According to DFT-PBE, tetragonal Ge2PdPtTh (P4/nmm, #129) has a volume of 19.3 Å³/atom.